Calculated properties

cubic Zr3TiC4 (space group Pm-3m), neutral Ti on the Zr site, 32-atom cell by DFT-r2SCAN → average outward displacement of the defect's nearest neighbors -0.051 angstrom, maximum atomic displacement in the host lattice 0.052 angstrom
trigonal In2GaAlP4 (space group P3m1), neutral P monovacancy (next to 3 Al and 1 In), 32-atom cell by DFT-PBEsol → average outward displacement of the defect's nearest neighbors -0.123 angstrom, maximum atomic displacement in the host lattice 0.748 angstrom
tetragonal BaCu3Ga4 (space group P4/mmm), neutral Cu monovacancy (8-fold site), 32-atom cell by DFT-PBE → average outward displacement of the defect's nearest neighbors -0.112 angstrom, maximum atomic displacement in the host lattice 0.112 angstrom
CsK3Cl4 (space group Pm-3m), neutral K-on-Cs antisite, 32-atom cell by DFT-PBE → average outward displacement of the defect's nearest neighbors -0.140 angstrom, maximum atomic displacement in the host lattice 0.140 angstrom
tetragonal SnSi4Ge5 (space group I-4m2), neutral Sn on the Si site (site 1 of 2), 30-atom cell by DFT-PBEsol → average outward displacement of the defect's nearest neighbors 0.174 angstrom, maximum atomic displacement in the host lattice 0.196 angstrom
monoclinic Y3GaAlN5 (space group Cm), neutral Y monovacancy (site 3 of 3), 30-atom cell by DFT-PBEsol → average outward displacement of the defect's nearest neighbors 0.169 angstrom, maximum atomic displacement in the host lattice 0.266 angstrom
trigonal ScGe2SbTe5 (space group P3m1), neutral Sc on the Sb site, 36-atom cell by rev-vdW-DF2 → average outward displacement of the defect's nearest neighbors -0.144 angstrom, maximum atomic displacement in the host lattice 0.266 angstrom
orthorhombic NiSi (space group Pmmn), neutral Si monovacancy, 32-atom cell by DFT-PBEsol → average outward displacement of the defect's nearest neighbors 0.047 angstrom, maximum atomic displacement in the host lattice 0.131 angstrom